| Compound | Space group | Case | Functional | Remark | Result |
|---|---|---|---|---|---|
| cubic ordered AlSb₀.₁₂₅As₀.₈₇₅ | F4̄3m, no. 216 | Ga incorporated on the Al sublattice (Ga_Al), ordered alloy, 16e, first shell of 3 As and 1 Sb at 2.49 Å on average, atoms exchanged with elemental reservoirs | hybrid DFT (HSE06) | not checked against measurements | formation energy for EF in the middle of the band gap 0.28 eV; favored charge state for the Fermi level at the gap center 0.00 e; defect formation energy at the valence band maximum (q = 0) 0.28 eV |
| zircon (ZrSiO₄) | - | Ce incorporated on the Si sublattice (Ce_Si), using elemental reference phases for the atomic chemical potentials | hybrid DFT (HSE06) | a hybrid suits this metal reservoir poorly; not checked against measurements | formation energy for EF in the middle of the band gap 2.01 eV; favored charge state for the Fermi level at the gap center 0.00 e; defect formation energy at the valence band maximum (q = +2) -0.35 eV; defect formation energy at the valence band maximum (q = 0) 2.01 eV; defect formation energy at the valence band maximum (q = -1) 6.58 eV; defect formation energy at the valence band maximum (q = -2) 12.91 eV |
| tellurantimony (Sb₂Te₃) | - | Bi incorporated on the Sb sublattice (Bi_Sb), using elemental reference phases for the atomic chemical potentials | r²SCAN+rVV10 with HSE06 band edges | an unsure finite-size correction; not checked against measurements | formation energy for EF in the middle of the band gap -0.32 eV; favored charge state for the Fermi level at the gap center 0.00 e |
| BN | F-43m | Bi on B's site, with the pure elements as reservoirs | hybrid DFT (HSE06) | not converged with the cell's size; not checked against measurements | formation energy for EF in the middle of the band gap 17.20 eV; favored charge state for the Fermi level at the gap center 1 e; defect formation energy at the valence band maximum (q = +1) 14.30 eV; defect formation energy at the valence band maximum (q = 0) 18.26 eV |
| triclinic ordered GeSe₀.₇₅S₀.₂₅ | P1̄, no. 2 | Ca incorporated on the Ge sublattice (Ca_Ge), ordered alloy, site 2i, nearest neighbors S ×1 and Se ×2, mean distance 2.53 Å, μ set to pure-element values | r²SCAN+rVV10 with HSE06 band edges | not converged with the cell's size; not checked against measurements | formation energy for EF in the middle of the band gap -3.64 eV; favored charge state for the Fermi level at the gap center 0.00 e |
| cubic ordered AlSb₀.₇₅As₀.₂₅ | P4̄3m, no. 215 | Si incorporated on the Al sublattice (Si_Al), ordered compound, μi set to the pure elements | rev-vdW-DF2 with HSE06 band edges | not checked against measurements | formation energy for EF in the middle of the band gap 1.10 eV; favored charge state for the Fermi level at the gap center 1 e |
| monoclinic ordered In₀.₁₂₅Al₀.₈₇₅N | Cm, no. 8 | Re incorporated on the In sublattice (Re_In), ordered compound, μi set to the pure elements | hybrid DFT (HSE06) | a hybrid suits this metal reservoir poorly; not checked against measurements | formation energy for EF in the middle of the band gap 2.27 eV; favored charge state for the Fermi level at the gap center 2 e; defect formation energy at the valence band maximum (q = +4) -3.02 eV; defect formation energy at the valence band maximum (q = +3) -2.88 eV; defect formation energy at the valence band maximum (q = +2) -2.27 eV; defect formation energy at the valence band maximum (q = +1) 0.06 eV |
| wurtzite CdSe | P63mc | interstitial Ag, with the pure elements as reservoirs | r²SCAN+rVV10 with HSE06 band edges | a lower state may be missing; not checked against measurements | formation energy for EF in the middle of the band gap 0.55 eV; favored charge state for the Fermi level at the gap center 1 e |
| tetragonal PbTiO₃ | P4mm, no. 99 | Cd incorporated on the Pb sublattice (Cd_Pb), using elemental reference phases for the atomic chemical potentials | hybrid DFT (HSE06) | not checked against measurements | formation energy for EF in the middle of the band gap 0.51 eV; favored charge state for the Fermi level at the gap center 0.00 e; defect formation energy at the valence band maximum (q = 0) 0.51 eV |
| cubic GaP | - | Pd at an interstitial site (Pdᵢ), using elemental reference phases for the atomic chemical potentials | hybrid DFT (HSE06) | a lower state may be missing; a hybrid suits this metal reservoir poorly; not checked against measurements | formation energy for EF in the middle of the band gap 1.04 eV; favored charge state for the Fermi level at the gap center 0.00 e; defect formation energy at the valence band maximum (q = +1) 0.94 eV; defect formation energy at the valence band maximum (q = 0) 1.04 eV |
| Mg3CdTe4 | P-43m | Hf on Cd's site, an ordered alloy, with the pure elements as reservoirs | hybrid DFT (HSE06) | a hybrid suits this metal reservoir poorly; not checked against measurements | formation energy for EF in the middle of the band gap 1.08 eV; favored charge state for the Fermi level at the gap center 2 e; defect formation energy at the valence band maximum (q = +2) -1.67 eV; defect formation energy at the valence band maximum (q = +1) -0.29 eV; defect formation energy at the valence band maximum (q = 0) 2.03 eV |
| cubic Dy₂O₃ | - | Cr incorporated on the Dy sublattice (Cr_Dy), Wyckoff 8a site with 6 O neighbours, mean distance 2.28 Å, chemical potentials set to the elemental phases | r²SCAN with HSE06 band edges | the guest's 4f shell is frozen; not checked against measurements | formation energy for EF in the middle of the band gap 4.47 eV; favored charge state for the Fermi level at the gap center 0.00 e |
| ferroelectric LiNbO₃ | R3c, no. 161 | Sr incorporated on the Li sublattice (Sr_Li), using elemental reference phases for the atomic chemical potentials | r²SCAN with HSE06 band edges | not checked against measurements | formation energy for EF in the middle of the band gap -1.67 eV; favored charge state for the Fermi level at the gap center 1 e |
| rock-salt PbSe | - | Ir incorporated on the Pb sublattice (Ir_Pb), using elemental reference phases for the atomic chemical potentials | rev-vdW-DF2 with HSE06 band edges | not checked against measurements | formation energy for EF in the middle of the band gap 2.46 eV; favored charge state for the Fermi level at the gap center 1 e |
| GaAl3P4 | P-43m | Mg on Ga's site, an ordered alloy, with the pure elements as reservoirs | rev-vdW-DF2 with HSE06 band edges | not checked against measurements | formation energy for EF in the middle of the band gap 0.20 eV; favored charge state for the Fermi level at the gap center -1 e |
| α-CaF₂ | - | Bi incorporated on the Ca sublattice (Bi_Ca), using elemental reference phases for the atomic chemical potentials | r²SCAN with HSE06 band edges | not checked against measurements | formation energy for EF in the middle of the band gap 5.66 eV; favored charge state for the Fermi level at the gap center 1 e |
| hexagonal CdS | - | Re incorporated on the Cd sublattice (Re_Cd), using elemental reference phases for the atomic chemical potentials | rev-vdW-DF2 with HSE06 band edges | not checked against measurements | formation energy for EF in the middle of the band gap 3.37 eV; favored charge state for the Fermi level at the gap center 1 e |
| ScAl7N8 | Cm | K on Sc's site, an ordered alloy, with the pure elements as reservoirs | hybrid DFT (HSE06) | a hybrid suits this metal reservoir poorly; not checked against measurements | formation energy for EF in the middle of the band gap 8.95 eV; favored charge state for the Fermi level at the gap center -2 e; defect formation energy at the valence band maximum (q = +2) 7.77 eV; defect formation energy at the valence band maximum (q = +1) 8.51 eV; defect formation energy at the valence band maximum (q = 0) 9.94 eV; defect formation energy at the valence band maximum (q = -1) 11.86 eV |
| tetragonal ordered In₀.₅Al₀.₅P | P4̄m2, no. 115 | Re incorporated on the In sublattice (Re_In), using elemental reference phases for the atomic chemical potentials | r²SCAN with HSE06 band edges | not checked against measurements | formation energy for EF in the middle of the band gap 2.62 eV; favored charge state for the Fermi level at the gap center 0.00 e |
| zinc-blende ZnS | - | Sb incorporated on the Zn sublattice (Sb_Zn), using elemental reference phases for the atomic chemical potentials | rev-vdW-DF2 with HSE06 band edges | not checked against measurements | formation energy for EF in the middle of the band gap 3.07 eV; favored charge state for the Fermi level at the gap center 1 e |
| monoclinic BiSbTe₃ | P2/m, no. 10 | Sn incorporated on the Sb sublattice (Sn_Sb), ordered compound, μi set to the pure elements | r²SCAN+rVV10 with HSE06 band edges | an unsure finite-size correction; not checked against measurements | formation energy for EF in the middle of the band gap -0.33 eV; favored charge state for the Fermi level at the gap center -1 e |
| cubic ordered Mg₀.₁₂₅Zn₀.₈₇₅Se | F4̄3m, no. 216 | Mn at an interstitial site (Mnᵢ), ordered compound, μi set to the pure elements | rev-vdW-DF2 with HSE06 band edges | a lower state may be missing; not checked against measurements | formation energy for EF in the middle of the band gap 1.62 eV; favored charge state for the Fermi level at the gap center 2 e |
| orthorhombic ordered Mg₀.₅Zn₀.₅O | Pmc2₁, no. 26 | Al incorporated on the Zn sublattice (Al_Zn), ordered compound, μi set to the pure elements | rev-vdW-DF2 with HSE06 band edges | not checked against measurements | formation energy for EF in the middle of the band gap -4.45 eV; favored charge state for the Fermi level at the gap center 1 e |
| cubic ordered Ga₀.₇₅Al₀.₂₅P | P4̄3m, no. 215 | Ca incorporated on the Ga sublattice (Ca_Ga), ordered compound, μi set to the pure elements | rev-vdW-DF2 with HSE06 band edges | not converged with the cell's size; not checked against measurements | formation energy for EF in the middle of the band gap 0.59 eV; favored charge state for the Fermi level at the gap center -1 e |